Calculated properties

DFT (LDA) run on PbFCl (11-20) surface in P63/mmc, #194, d_slab = 6.4 Å finished: ionisation energy = 6.3 eV
HSE06@PBE run on GaK3P2 (110) surface in C2/c, #15, d_slab = 21.8 Å finished: ionisation energy = 4.0 eV
DFT (LDA) run on CdP2SnS6 in R-3, sheet, 3 layers (remark: doubtful) finished: ionisation energy = 5.7 eV
PBE+D3(BJ) run on barium disulfide (001) surface in Cmcm, #63, d_slab = 6.0 Å finished: ionisation energy = 3.7 eV
DFT-PBE run on Ge2Si5C (100) surface in I-4, #82, d_slab = 13.2 Å finished: ionisation energy = 4.8 eV
DFT-PBE run on niobium(V) oxide (010) surface in Pmmn, #59, d_slab = 12.9 Å finished: ionisation energy = 5.9 eV; vs measured: Nb2O5 (phase not stated): ionisation energy 7.79 eV
PBEsol+U run on Ti2N2O (010) surface in Cmc21, #36, d_slab = 9.1 Å finished: ionisation energy = 4.3 eV
optB88-vdW run on SnSSe in P3m1, #156, nanosheet, 5-layer-thick film (remark: doubtful) finished: ionisation energy = 6.5 eV
DFT-PBE run on GaInPSb (11-20) surface in P3m1, #156, d_slab = 8.4 Å finished: ionisation energy = 4.7 eV
PW91 run on AlGaS3 (010) surface in Cc, #9, d_slab = 6.4 Å finished: ionisation energy = 5.9 eV
DFT (LDA) run on fluorite-type lead(II) fluoride (111) surface, d_slab = 10.4 Å finished: ionisation energy = 7.1 eV
PBE+D3(BJ) run on low quartz (silica), (0001) facet, d_slab = 9.1 Å finished: ionisation energy = 8.6 eV; vs measured: SiO2 (amorphous): ionisation energy 9.4 eV
DFT-r2SCAN run on Ga4AlAs5 in Cm, (11-20) surface, 6.0 Å film finished: ionisation energy = 5.3 eV
PBE+D3(BJ) run on HfNI in R-3m, sheet, 1 layer finished: ionisation energy = 5.0 eV
DFT-PBEsol run on Sn2GeSi (11-20) surface in P3m1, #156, H-terminated 4.3 Å slab finished: ionisation energy = 5.3 eV
DFT-r2SCAN run on monoclinic sodium hydroxide (010) surface, d_slab = 8.4 Å finished: ionisation energy = 4.4 eV